Calculations on the gas-phase ionizing electron–Sc(SiH3)Cl2 collision yielding Cl + Sc(SiH3)Cl⁺ + 2e with the ion in a rearranged structure with PBE0-D3(BJ)//ωB97X-D3(BJ) (remark: not checked against measurements) yield a reaction threshold energy from thermochemistry at 0 K of 11.76 eV.